Formula, Symmetry, System, Method, Remark, Result
Au₂AgAl, P4/mmm, fixed Au₂AgZn cell, DFT-r2SCAN, -, mean nearest-neighbour (NN) spacing 2.740 Å; average of the 12 shortest interatomic distances from the Al site 2.792 Å
V5Mo, P-3m1, "+2.4% biaxial strain in the (0001) plane, other dimensions held", DFT-r2SCAN, -, mean nearest-neighbour (NN) spacing 2.563 Å; min. V–1NN distance 2.541 Å; longest V–X distance (X = first-shell neighbor) 3.100 Å
CaY₂InS, P4/mmm, fixed CaLa₂InS cell, DFT-PBEsol, -, mean nearest-neighbour (NN) spacing 2.891 Å; average of the 2 shortest interatomic distances from the Y site 2.734 Å
Al₃BP₃As, Pmm2, "+1% equibiaxial strain in (001), other strain components zero", DFT-r2SCAN, -, mean nearest-neighbour (NN) spacing 2.222 Å; min. B–1NN distance 2.025 Å; longest B–X distance (X = first-shell neighbor) 2.171 Å
SiSn, P63mc, "-1.5% biaxial strain in the (0001) plane, other dimensions held", DFT-HSE06, -, mean nearest-neighbour (NN) spacing 2.571 Å; min. Sn–1NN distance 2.570 Å; longest Sn–X distance (X = first-shell neighbor) 2.597 Å
Ag₂SnF₆, P3̄1m, fixed Na₂SnF₆ cell, DFT-r2SCAN, -, mean nearest-neighbour (NN) spacing 2.026 Å; average of the 6 shortest interatomic distances from the Ag site 2.312 Å
ZnGdPtGe₂, I4̄m2, fixed MgGdPtGe₂ cell, DFT-PBEsol, -, mean nearest-neighbour (NN) spacing 2.650 Å; average of the 8 shortest interatomic distances from the Zn site 2.717 Å
LiTiCu₄, F4̄3m, fixed LiZrCu₄ cell, DFT-r2SCAN, -, mean nearest-neighbour (NN) spacing 2.582 Å; average of the 16 shortest interatomic distances from the Ti site 2.899 Å
LuCo₂BGe, I4mm, fixed LaCo₂BGe cell, DFT-r2SCAN, -, mean nearest-neighbour (NN) spacing 2.269 Å; average of the 12 shortest interatomic distances from the Lu site 3.038 Å
CuAgHgSnSe2Te2, C2, "+1.6% biaxial strain in the (010) plane, other dimensions held", DFT-r2SCAN, -, mean nearest-neighbour (NN) spacing 2.581 Å; min. Sn–1NN distance 2.621 Å; longest Sn–X distance (X = first-shell neighbor) 2.807 Å
Cs2TeO4, I4/mmm, on the lattice of Rb2TeO4, DFT-HSE06, -, mean nearest-neighbour (NN) spacing 2.171 Å; average of the 9 shortest interatomic distances from the Cs site 2.978 Å
HfZr3C, Pm-3m, on the lattice of HfZr3O, DFT-r2SCAN, -, mean nearest-neighbour (NN) spacing 2.455 Å; average of the 6 shortest interatomic distances from the C site 2.267 Å
Sr₂N₂Cl, C2/c, "-3% equibiaxial strain in (001), other strain components zero", DFT-r2SCAN, -, mean nearest-neighbour (NN) spacing 2.055 Å; min. N–1NN distance 1.310 Å; longest N–X distance (X = first-shell neighbor) 1.310 Å
Zr₄CdSiC₂, P6̄m2, fixed Zr₄InSiC₂ cell, DFT-PBEsol, -, mean nearest-neighbour (NN) spacing 2.459 Å; average of the 12 shortest interatomic distances from the Cd site 3.230 Å
SnSi3, Pmmn, "-2.25% biaxial strain in the (010) plane, other dimensions held", DFT-HSE06, -, mean nearest-neighbour (NN) spacing 2.371 Å; min. Sn–1NN distance 2.517 Å; longest Sn–X distance (X = first-shell neighbor) 2.569 Å
γ′-tetranickel nitride, -, "-2.4% equibiaxial strain in (001), other strain components zero", DFT-r2SCAN, -, mean nearest-neighbour (NN) spacing 1.959 Å; min. Ni–1NN distance 1.801 Å; longest Ni–X distance (X = first-shell neighbor) 2.579 Å
CrMoPd8, P4/m, on the lattice of CrMoNi8, DFT-r2SCAN, -, mean nearest-neighbour (NN) spacing 2.463 Å; average of the 12 shortest interatomic distances from the Pd site 2.492 Å
Hf₂CS, R3̄m, fixed Hf₂CSe cell, DFT-r2SCAN, -, mean nearest-neighbour (NN) spacing 2.433 Å; average of the 6 shortest interatomic distances from the S site 2.775 Å
WMo2O8, P-3m1, "+3% biaxial strain in the (0001) plane, other dimensions held", r²SCAN+rVV10, -, mean nearest-neighbour (NN) spacing 1.796 Å; min. O–1NN distance 1.704 Å; longest O–X distance (X = first-shell neighbor) 1.948 Å
InGaAl₃P₅, Imm2, "+1% equibiaxial strain in (001), other strain components zero", DFT-r2SCAN, -, mean nearest-neighbour (NN) spacing 2.406 Å; min. P–1NN distance 2.386 Å; longest P–X distance (X = first-shell neighbor) 2.537 Å
YSc₂AlN₄, Cmmm, "+3.6% equibiaxial strain in (010), other strain components zero", DFT-r2SCAN, -, mean nearest-neighbour (NN) spacing 2.237 Å; min. Sc–1NN distance 2.272 Å; longest Sc–X distance (X = first-shell neighbor) 2.330 Å
Ta₃In, P4/mmm, "+2.4% equibiaxial strain in (100), other strain components zero", DFT-r2SCAN, -, mean nearest-neighbour (NN) spacing 2.905 Å; min. Ta–1NN distance 2.860 Å; longest Ta–X distance (X = first-shell neighbor) 3.513 Å
ditantalum nitride, P6₃/mmc, fixed Re₂N cell, DFT-r2SCAN, -, mean nearest-neighbour (NN) spacing 2.117 Å; average of the 3 shortest interatomic distances from the Ta site 2.117 Å
Zn₂STe, P4̄m2, "[001] axis strained by +1.6%, remaining dimensions unchanged", DFT-r2SCAN, -, mean nearest-neighbour (NN) spacing 2.459 Å; min. S–1NN distance 2.408 Å; longest S–X distance (X = first-shell neighbor) 2.408 Å
K2TeBr4I2, I4/m, "+3% biaxial strain in the (001) plane, other dimensions held", DFT-r2SCAN, -, mean nearest-neighbour (NN) spacing 2.958 Å; min. Br–1NN distance 2.731 Å; longest Br–X distance (X = first-shell neighbor) 2.731 Å
SrSe₃, P4̄2₁m, fixed SrS₃ cell, DFT-HSE06, -, mean nearest-neighbour (NN) spacing 2.539 Å; mean first-shell distance ⟨R⟩ for the Se site 2.351 Å
W₃Si₄, I4/mmm, under +3.38% shear between [110] and [001], DFT-r2SCAN, -, mean nearest-neighbour (NN) spacing 2.549 Å; min. Si–1NN distance 2.533 Å; longest Si–X distance (X = first-shell neighbor) 3.183 Å
V₄InSiC₂, P6̄m2, fixed V₄InGaC₂ cell, DFT-r2SCAN, -, mean nearest-neighbour (NN) spacing 2.216 Å; average of the 12 shortest interatomic distances from the Si site 2.776 Å
CoBi₂O₆, P3̄1m, "[0001] axis strained by +2.4%, remaining dimensions unchanged", DFT-r2SCAN, doubtful: two programs disagree under PBEsol, mean nearest-neighbour (NN) spacing 2.136 Å; min. O–1NN distance 2.135 Å; longest O–X distance (X = first-shell neighbor) 2.142 Å
PbWO₅, Cm, fixed SnWO₅ cell, DFT-r2SCAN, -, mean nearest-neighbour (NN) spacing 1.881 Å; average of the 5 shortest interatomic distances from the Pb site 2.060 Å
CsKIn2O2, Cm, +2.4% shear strain between [001] and [010], DFT-HSE06, -, mean nearest-neighbour (NN) spacing 2.426 Å; min. In–1NN distance 2.184 Å; longest In–X distance (X = first-shell neighbor) 2.314 Å
BaCa3Se4, Cmmm, on the lattice of BaCa3S4, DFT-r2SCAN, -, mean nearest-neighbour (NN) spacing 2.892 Å; average of the 6 shortest interatomic distances from the Se site 2.951 Å